r²SCAN+rVV10 run on europium oxybromide (P4/nmm) finished: Br 4p orbital occupancy per atom = 5.3, bromine 4p band centre (filled states only, Fermi level at zero) = -1.80 eV
r²SCAN run on zinc selenide (R3m) finished: Zn 3d orbital occupancy per atom = 10, occupied Zn 3d band centre relative to the VBM = -6.42 eV, Se 4p orbital occupancy per atom = 5.2, occupied Se 4p band centre relative to the VBM = -2.49 eV
r²SCAN run on ScCoSb (F-43m) finished: Sb 5p orbital occupancy per atom = 3.9, antimony 5p band centre (filled states only, Fermi level at zero) = -3.33 eV
r²SCAN run on CaCo12B6 (R-3m) finished: Co 3d orbital occupancy per atom = 7.8, cobalt 3d band centre (filled states only, Fermi level at zero) = -2.29 eV, B 2p orbital occupancy per atom = 2.7, boron 2p band centre (filled states only, Fermi level at zero) = -4.32 eV
r²SCAN run on LaNiPdGa2 (P4/nmm) finished: La 5d orbital occupancy per atom = 2.1, lanthanum 5d band centre (filled states only, Fermi level at zero) = -2.60 eV, La 4f orbital occupancy per atom = 0.2, lanthanum 4f band centre (filled states only, Fermi level at zero) = -1.80 eV, Ni 3d orbital occupancy per atom = 8.9, nickel 3d band centre (filled states only, Fermi level at zero) = -1.85 eV
r²SCAN+rVV10 run on AgAsP2Se6 (R-3) finished: Ag 4d orbital occupancy per atom = 9.9, occupied Ag 4d band centre relative to the VBM = -3.18 eV, As 4s orbital occupancy per atom = 2.0, occupied As 4s band centre relative to the VBM = -10.25 eV, As 4p orbital occupancy per atom = 2.7, P 3p orbital occupancy per atom = 3.0
r²SCAN+rVV10 run on Cu(NH3)Cl (I213) finished: Cl 3p orbital occupancy per atom = 5.6, occupied Cl 3p band centre relative to the VBM = -3.93 eV
r²SCAN run on PtAuSb4 (P2_1/c) finished: Pt 5d orbital occupancy per atom = 9.0, platinum 5d band centre (filled states only, Fermi level at zero) = -4.19 eV, Au 5d orbital occupancy per atom = 9.5, gold 5d band centre (filled states only, Fermi level at zero) = -5.60 eV, Sb 5s orbital occupancy per atom = 1.8, antimony 5s band centre (filled states only, Fermi level at zero) = -9.59 eV
r²SCAN run on La3Rh2In4 (P-6) finished: La 5d orbital occupancy per atom = 2.2, lanthanum 5d band centre (filled states only, Fermi level at zero) = -2.09 eV, La 4f orbital occupancy per atom = 0.2, lanthanum 4f band centre (filled states only, Fermi level at zero) = -1.51 eV, Rh 4d orbital occupancy per atom = 8.4, rhodium 4d band centre (filled states only, Fermi level at zero) = -2.14 eV
r²SCAN run on EuScO3 (Pnma) finished: O 2p orbital occupancy per atom = 4.9, occupied O 2p band centre relative to the VBM = -1.99 eV
r²SCAN run on PdSbO4 (I4_1md) finished: O 2p orbital occupancy per atom = 5.0, oxygen 2p band centre (filled states only, Fermi level at zero) = -4.72 eV
r²SCAN+rVV10 run on CeSbOS2 (P21/m) finished: Sb 5p orbital occupancy per atom = 2.1, antimony 5p band centre (filled states only, Fermi level at zero) = -4.64 eV, O 2p orbital occupancy per atom = 4.7, oxygen 2p band centre (filled states only, Fermi level at zero) = -4.29 eV, S 3p orbital occupancy per atom = 4.6, sulfur 3p band centre (filled states only, Fermi level at zero) = -3.79 eV
r²SCAN+U run on LuFe2O4 (C2/m) finished: O 2p orbital occupancy per atom = 5.1, oxygen 2p band centre (filled states only, Fermi level at zero) = -4.91 eV
r²SCAN+rVV10 run on KBa4Bi3O (I4/mcm) finished: Bi 6p orbital occupancy per atom = 4.5, occupied Bi 6p band centre relative to the VBM = -1.02 eV, O 2p orbital occupancy per atom = 5.3, occupied O 2p band centre relative to the VBM = -2.84 eV
r²SCAN run on BaPd5As2 (Immm) finished: As 4p orbital occupancy per atom = 3.7, arsenic 4p band centre (filled states only, Fermi level at zero) = -4.26 eV
r²SCAN run on LaPtAuSn2 (P4/nmm) finished: La 5d orbital occupancy per atom = 2.1, lanthanum 5d band centre (filled states only, Fermi level at zero) = -2.36 eV, La 4f orbital occupancy per atom = 0.2, lanthanum 4f band centre (filled states only, Fermi level at zero) = -1.65 eV, Pt 5d orbital occupancy per atom = 9.0, platinum 5d band centre (filled states only, Fermi level at zero) = -3.83 eV
r²SCAN run on Pd3Pt2Cu6 (R-3m) finished: Pd 4d orbital occupancy per atom = 9.4, palladium 4d band centre (filled states only, Fermi level at zero) = -2.83 eV, Pt 5d orbital occupancy per atom = 9.1, platinum 5d band centre (filled states only, Fermi level at zero) = -3.59 eV, Cu 3d orbital occupancy per atom = 9.8, copper 3d band centre (filled states only, Fermi level at zero) = -2.40 eV
r²SCAN run on Sr2AuGe3 (Fmmm) finished: Au 5d orbital occupancy per atom = 9.7, gold 5d band centre (filled states only, Fermi level at zero) = -5.26 eV, Ge 4s orbital occupancy per atom = 1.5, germanium 4s band centre (filled states only, Fermi level at zero) = -8.99 eV, Ge 4p orbital occupancy per atom = 3.4, germanium 4p band centre (filled states only, Fermi level at zero) = -2.97 eV
r²SCAN run on CsTaB2O6 (Pmn2_1) finished: O 2p orbital occupancy per atom = 4.9, occupied O 2p band centre relative to the VBM = -2.69 eV
r²SCAN+rVV10 run on SnSb7 (Pm) finished: Sn 5s orbital occupancy per atom = 1.6, tin 5s band centre (filled states only, Fermi level at zero) = -6.80 eV, Sn 5p orbital occupancy per atom = 2.4, tin 5p band centre (filled states only, Fermi level at zero) = -3.15 eV, Sb 5s orbital occupancy per atom = 1.8, antimony 5s band centre (filled states only, Fermi level at zero) = -9.23 eV
r²SCAN+rVV10 run on Cs5TaO4F2 (Amm2) finished: Cs 5p orbital occupancy per atom = 5.9, occupied Cs 5p band centre relative to the VBM = -6.75 eV, Ta 5d orbital occupancy per atom = 2.6, occupied Ta 5d band centre relative to the VBM = -2.09 eV, O 2p orbital occupancy per atom = 5.0, occupied O 2p band centre relative to the VBM = -1.12 eV
r²SCAN run on GdAu3Al7 (R-3c) finished: Al 3p orbital occupancy per atom = 2.2, aluminum 3p band centre (filled states only, Fermi level at zero) = -3.81 eV
r²SCAN run on HfZrTiNi2Pd2As4 (Pm) finished: Hf 5d orbital occupancy per atom = 3.0, hafnium 5d band centre (filled states only, Fermi level at zero) = -3.30 eV, Zr 4d orbital occupancy per atom = 3.1, zirconium 4d band centre (filled states only, Fermi level at zero) = -3.08 eV, Ti 3d orbital occupancy per atom = 2.9, titanium 3d band centre (filled states only, Fermi level at zero) = -2.26 eV
r²SCAN+rVV10 run on Au3Bi2Sb (Cmcm) finished: Au 5d orbital occupancy per atom = 9.6, gold 5d band centre (filled states only, Fermi level at zero) = -5.03 eV, Bi 6s orbital occupancy per atom = 1.9, bismuth 6s band centre (filled states only, Fermi level at zero) = -11.09 eV, Bi 6p orbital occupancy per atom = 3.2, bismuth 6p band centre (filled states only, Fermi level at zero) = -3.34 eV